Calculated properties

1. TiSn3S8 (R-3m), on the lattice of ZrSn3S8: DFT-PBE average nearest-neighbor distance ⟨d_NN⟩ 2.542 Å, average distance from the Ti site to its 6 nearest neighbors 2.502 Å
2. AgInSb2 (C2/m, monoclinic): AM05 DOS within ~0.2 eV of E_F 0.444 states/eV per atom, average v_F 10.27 10⁵ m/s
3. CaSnF6 (R-3): DFT-PBE ⟨ε_∞⟩ 1.934, direction-averaged n(0) 1.391, signed birefringence (n_ε − n_ω) 0.003
4. CaTi4P6O24 (R-3, rhombohedral), +0.75% uniaxial strain along [0001]: DFT-PBEsol calculated smallest valence-to-conduction band gap at the same k-point 2.935 eV
5. iron selenide (P4/nmm, tetragonal), +1.5% uniaxial strain along [110]: DFT-PBE (remark: doubtful) DOS within ~0.2 eV of E_F 0.738 states/eV per atom, average v_F 2.478 10⁵ m/s
6. Cd2PtZn (P4/mmm, tetragonal), -2.4% biaxial strain in the (001) plane: MACE-MPA-0 (machine-learned potential) strain energy per atom 6.334 meV per atom, average in-plane normal stress (+ tensile, − compressive) -2.239 GPa
7. MgZnSc4O8 (F-43m, cubic): DFT-PBEsol V/N 11.8 Å³ per atom
8. Zr3VC4 (Pm-3m, cubic), +1% biaxial strain in the (110) plane: DFT-PBE DOS within ~0.2 eV of E_F 0.358 states/eV per atom
9. IrVO3 (R3c, rhombohedral): DFT-PBE (remark: not the ground state) E_form -1.29 eV atom⁻¹
10. CsLaHf2O6 (P4/mmm, tetragonal): MACE-MPA-0 (machine-learned potential) (remark: without LO-TO splitting) top zone-centre optical mode 740 cm⁻¹
11. W2MoS3Se3, free-standing 2D crystal, +3.6% uniaxial strain in its plane, at right angles to a shortest lattice vector: DFT-r2SCAN unit-cell parameter a 3.228 Å, b 17.48 Å, average nearest-neighbor distance ⟨d_NN⟩ 2.453 Å, vertical height h between the lowest and highest atoms 3.363 Å, shortest Se–neighbor distance in the first coordination shell 2.529 Å, maximum distance from Se to its first-shell neighbors 2.579 Å
12. AuGa2 (Fm-3m, cubic): DFT-PBEsol DOS within ~0.2 eV of E_F 0.308 states/eV per atom, average v_F 11.17 10⁵ m/s, Voigt–Reuss–Hill shear modulus 18.73 GPa, Young's modulus E in the Hill approximation 52.41 GPa, c11 102.0 GPa, c12 79.03 GPa